DFT results

Si, Ga(Si)–F(i), charge 0, C1 symmetry, local vibrational mode: the only one, mainly a stretch of Si-F by PBEsol at r²SCAN's lattice => harmonic vibrational frequency (64-site supercell, single k-point) 682 cm⁻¹
hydroxylated α-cristobalite SiO2(101) (single silanols, 4.9 OH/nm²), band of the twist of CH2 bonded to C and Si (mixed with the rock of CH3 bonded to C; the higher in wavenumber of 2 such; one mode per cell) at the reacting site after the step O-H* + Si(nPr)Cl3 → O-Si(nPr)Cl2* + HCl, 1.6 nm² per periodic cell by r²SCAN+rVV10 (remark: such values missed their lab check in r2SCAN+rVV10; the product may have lower forms) => harmonic vibrational frequency 1233 cm⁻¹, harmonic frequency with H replaced by D 1002 cm⁻¹
β-Si3N4(0001) with 6.0 NH2 and 6.0 NH per nm², band of the symmetric N-H stretch of hydrogen-bonded NH2 bonded to Hf and Si (one mode per cell) at the reacting site before the step N-HfCl3* + NH3 → N-HfCl2(NH2)* + HCl (earlier: HfCl4 binds at N-H and loses Cl as HCl), 1.5 nm² cell by GGA-PBEsol (remark: such values missed their lab check in r2SCAN+rVV10) => harmonic vibrational frequency 3244 cm⁻¹